Compound, Space group, System, Theory, Remark, Result
Sr3Ir2Ga4, C2/m, "Ba substituting for Sr (15-fold site), 1 in 12", r²SCAN, -, a 11.65 Å; lattice parameter b 4.425 Å; c-axis length 8.762 Å; average distance from the impurity site to the 15 nearest atoms 3.493 Å; per-atom volume change ΔV/V0 1.189 %
Au4Pd2Ti, "C2/m, No. 12", "W-on-Ti substitution, substituted fraction x = 1/4", r²SCAN, -, electronic density of states near the Fermi level (within about 0.4 eV) 0.429 states/eV per atom
Mg3S2Se (1 0 0), "Immm, No. 71", t_film = 5.6 Å, r²SCAN, -, E_vac − E_VBM 4.83 eV
B2Ba2MgS6, "C2/m, No. 12", "neutral vacancy on the B sublattice, 33-site supercell, all Δμ = 0 relative to the elemental phases", r²SCAN+D4, -, formation enthalpy 3.51 eV
Au6Ag5Ge, Immm, "(001) surface, 18.3 Å film", r²SCAN+SOC, -, electronic density of states near the Fermi level (within about 0.2 eV) 0.295 states/eV per atom
Ti3Ir, Immm, -, r²SCAN+SOC, -, electronic density of states near the Fermi level (within about 0.4 eV) 0.950 states/eV per atom
Cd5InPd2, "P3m1, No. 156", -, N12, -, ΔHf -0.24 eV/atom
PdSn2SrZn, -, "(100)-cut slab, around 9 Å in thickness, indices relative to the ordered structure's axes", LDA, doubtful, electronic density of states near the Fermi level (within about 0.2 eV) 0.546 states/eV per atom
Br2Cs (1 1 0), "I4/mmm, No. 139", t_film = 6.9 Å, WC, -, E_vac − E_VBM 5.41 eV
CaPdSeO6, P312, "neutral H interstitial, 27-atom cell, from the pure elements", AM05, doubtful: it includes the strain energy of another functional's geometry, formation enthalpy 0.12 eV
β-LiO5PV, -, "Zn-on-Li substitution, substituted fraction x = 1/4", PBEsol, -, net spin magnetisation per cell 5 Bohr magnetons; maximum spin magnetic moment on a single atom 1.232 Bohr magnetons
Be2Hg2MgSe3Te2, "Cm, No. 8", -, PBEsol, -, conduction-band effective mass 0.09 m₀